According to r2SCAN, Cu2MgTiO4 [#15] has a volume of 11.3 Å³ per atom.